With DFT (r2SCAN), we obtain for In4Cd9Na (space group I4/mcm) a D_calc of 7.00 g cm⁻³, an energy above the lowest-energy combination of other phases of 56 meV/atom, an E_coh of 1.45 eV atom⁻¹ and a total DOS at the Fermi energy of 0.35 per eV per atom.
With DFT (r2SCAN), we obtain for Be4O7Se (space group P1) a D_calc of 3.09 g cm⁻³, an energy above the lowest-energy combination of other phases of 75 meV/atom and an E_coh of 5.26 eV atom⁻¹.
Calculations on Gd2WO6 (space group P212121) with DFT (r2SCAN) yield a D_calc of 8.15 g cm⁻³, an energy above the lowest-energy combination of other phases of 8 meV/atom and an E_coh of 6.91 eV atom⁻¹.
With DFT (r2SCAN), we obtain for IrLaCa2Sr (space group C2/m) a D_calc of 4.52 g cm⁻³, an E_coh of 3.72 eV atom⁻¹ and a total DOS at the Fermi energy of 0.75 per eV per atom.
Calculations on CdMg3Li8Si4Te16 (space group P-4) with DFT (r2SCAN) yield a D_calc of 4.01 g cm⁻³, an energy above the lowest-energy combination of other phases of 2 meV/atom and an E_coh of 3.03 eV atom⁻¹.
Calculations on ReIrSi3 (space group Pbcn) with DFT (r2SCAN) yield a D_calc of 10.80 g cm⁻³, an energy above the lowest-energy combination of other phases of 33 meV/atom and an E_coh of 6.25 eV atom⁻¹.
With DFT (r2SCAN), we obtain for pyrochlore bismuth stannate (space group Fd-3m) a D_calc of 8.50 g cm⁻³ and an E_coh of 4.43 eV atom⁻¹.
In the lab, Zn2SiO4 (willemite, R-3) shows a density of 4 g/cm³. With DFT (r2SCAN), we obtain for zinc silicate (space group Pc) a D_calc of 4.30 g cm⁻³, an energy above the lowest-energy combination of other phases of 53 meV/atom and an E_coh of 4.92 eV atom⁻¹.
In the lab, BeO (P63mc) shows a density of 3.02 g/cm³ (theoretical density) and a cohesive energy of 283 kcal/mol, or 6.14 eV per atom (four-coordinate structure). With r²SCAN+rVV10, we obtain for BeO (space group F-43m) a D_calc of 3.05 g cm⁻³, an energy above the lowest-energy combination of other phases of 7 meV/atom and an E_coh of 6.38 eV atom⁻¹.
Calculations on Cu3AgO2 (space group Ibam) with r²SCAN+U yield a D_calc of 6.50 g cm⁻³ and an energy above the lowest-energy combination of other phases of 72 meV/atom.
With DFT (r2SCAN), we obtain for CdAu5Si (space group P4/mmm) a D_calc of 14.92 g cm⁻³, an E_coh of 3.35 eV atom⁻¹ and a total DOS at the Fermi energy of 0.296 per eV per atom.
Calculations on NiB4O7 (space group Ama2) with r²SCAN+U yield a D_calc of 3.89 g cm⁻³ and an energy above the lowest-energy combination of other phases of 12 meV/atom.
Calculations on Ti5Al3N9H2 (space group R3m) with DFT (r2SCAN) yield a D_calc of 3.66 g cm⁻³, an energy above the lowest-energy combination of other phases of 54 meV/atom, an E_coh of 5.86 eV atom⁻¹ and a total DOS at the Fermi energy of 0.26 per eV per atom.
With r²SCAN+rVV10, we obtain for InSbTe3 (space group P2_1/m) a D_calc of 6.39 g cm⁻³, an E_coh of 2.85 eV atom⁻¹ and a total DOS at the Fermi energy of 0.042 per eV per atom.
Calculations on NiTbSi2 (space group Cmcm) with DFT (r2SCAN) yield a D_calc of 7.03 g cm⁻³, an energy above the lowest-energy combination of other phases of -31 meV/atom and a total DOS at the Fermi energy of 0.35 per eV per atom.
Calculations on trifluoramine oxide (space group P-3m1) with r²SCAN+rVV10 yield a D_calc of 2.14 g cm⁻³, an energy above the lowest-energy combination of other phases of 11 meV/atom and an E_coh of 2.65 eV atom⁻¹.
When MgFe2O4 (Fd-3m) is measured, the density is 4.5 g/cm³ (cubic). With r²SCAN+U, we obtain for magnesium ferrite (space group Fd-3m) a D_calc of 4.38 g cm⁻³ and an energy above the lowest-energy combination of other phases of 44 meV/atom.
With DFT (r2SCAN), we obtain for Pt2Sn3Sb (space group Pn-3m) a D_calc of 10.40 g cm⁻³, an energy above the lowest-energy combination of other phases of 105 meV/atom, an E_coh of 4.31 eV atom⁻¹ and a total DOS at the Fermi energy of 0.55 per eV per atom.
With DFT (PBEsol), we obtain for BeCu (space group R-3m) a D_calc of 6.31 g cm⁻³, an energy above the lowest-energy combination of other phases of 49 meV/atom and a total DOS at the Fermi energy of 0.31 per eV per atom.
Calculations on Ba6O5 (space group P4/mmm) with optB86b-vdW yield a D_calc of 5.89 g cm⁻³, an energy above the lowest-energy combination of other phases of 41 meV/atom and a total DOS at the Fermi energy of 0.34 per eV per atom.
Calculations on TaAl2Dy4LiO12 (space group P-1) with r²SCAN+rVV10 yield a D_calc of 8.32 g cm⁻³ and an energy above the lowest-energy combination of other phases of 49 meV/atom.
Calculations on Fe3MnGe6 (space group P-4c2) with DFT (r2SCAN) yield a D_calc of 7.59 g cm⁻³, an energy above the lowest-energy combination of other phases of 174 meV/atom, an E_coh of 3.94 eV atom⁻¹ and a total DOS at the Fermi energy of 0.48 per eV per atom.
Calculations on InKSe2 (space group Pbca) with DFT (r2SCAN) yield a D_calc of 3.96 g cm⁻³, an energy above the lowest-energy combination of other phases of 32 meV/atom and an E_coh of 3.16 eV atom⁻¹.
Calculations on CuPdLi2H6 (space group Fm-3m) with DFT (PBEsol) yield a D_calc of 4.00 g cm⁻³, an energy above the lowest-energy combination of other phases of 29 meV/atom and a total DOS at the Fermi energy of 0.13 per eV per atom.
With DFT (r2SCAN), we obtain for Mg4Zr13O30 (space group P-1) a D_calc of 5.37 g cm⁻³, an energy above the lowest-energy combination of other phases of 59 meV/atom and an E_coh of 7.07 eV atom⁻¹.
With DFT (r2SCAN), we obtain for Os3Sc3Ge2Si (space group P-62m) a D_calc of 10.34 g cm⁻³, an energy above the lowest-energy combination of other phases of -82 meV/atom, an E_coh of 6.27 eV atom⁻¹ and a total DOS at the Fermi energy of 0.18 per eV per atom.
With DFT (r2SCAN), we obtain for Be2Nd2O5 (space group C2/c) a D_calc of 6.50 g cm⁻³.
With DFT (r2SCAN), we obtain for Al3CuCo (space group P4/nmm) a D_calc of 4.84 g cm⁻³, an energy above the lowest-energy combination of other phases of 33 meV/atom, an E_coh of 4.22 eV atom⁻¹ and a total DOS at the Fermi energy of 0.27 per eV per atom.
With r²SCAN+U, we obtain for NiMg3Si2O8 (space group R-3m) a D_calc of 4.01 g cm⁻³ and an energy above the lowest-energy combination of other phases of 40 meV/atom.
Calculations on Rh15FeO24 (space group Pc) with r²SCAN+U yield a D_calc of 8.12 g cm⁻³ and an energy above the lowest-energy combination of other phases of 8 meV/atom.
Calculations on V2TiO7 (space group C2) with r²SCAN+U yield a D_calc of 3.05 g cm⁻³ and an energy above the lowest-energy combination of other phases of 46 meV/atom.
Calculations on normal spinel manganese gallate with r²SCAN+U yield a D_calc of 5.68 g cm⁻³ and an energy above the lowest-energy combination of other phases of -48 meV/atom.